formula, symmetry, system, theory, remark, result
SiH3Br (bromosilane), "Cmc2_1, No. 36", at 4 GPa, LDA, doubtful: it relaxed to a cell whose proportions differ from the given one's by over 8%, minimum optical phonon frequency ω_min at the Γ point (imaginary modes negative) 55.31 cm⁻¹
Ru2W3CN4, "P3m1, No. 156", with the lattice vectors of Ti2W3CN4, r2SCAN+rVV10, -, N(E) within ~0.2 eV of E_F 0.476 states/eV per atom
ScAuO2, R-3m, -, rev-vdW-DF2, -, m_h* (harmonic average over directions) 0.387 m0
BaFe2C2, I4/mmm, "+3% biaxial strain in the (001) plane, other dimensions held", MACE-MPA-0 (machine-learned potential), without LO-TO splitting, top zone-centre optical mode 537 cm⁻¹
Cs2TiSe3, "Cmcm, No. 63", -, r2SCAN, -, enthalpy of formation -1.51 eV/atom
InS3, "P1, No. 1", -, HLE17, -, electron effective mass m* 0.54 m0
CuAl2Se4, "I-42m, No. 121", -, PBEsol, without LO-TO splitting, top zone-centre optical mode 396 cm⁻¹
Rb2P5N, "Fmmm, No. 69", -, r2SCAN, doubtful, average electronic part of the relative permittivity 4.978; directionally averaged long-wavelength refractive index 2.231
Ti6N, "P-31m, No. 162", -, LDA (VWN), -, N(E) within ~0.2 eV of E_F 0.930 states/eV per atom
SnH4 (stannane), "C2/c, No. 15", at 3 GPa, PET-OMat-S+D3(BJ) (machine-learned potential), -, average volume per atom 11.0 Å³ per atom
RbMgAuSe2, "P2/c, No. 13", -, SevenNet-l3i5 (machine-learned potential), without LO-TO splitting, top zone-centre optical mode 288 cm⁻¹
ordered Zn0.5Cd0.5Se, "P-4m2, No. 115", -, HSE06, doubtful: it includes the strain energy of another functional's geometry, enthalpy of mixing ΔH_mix from the F-43m end members ZnSe and CdSe 13.53 meV per atom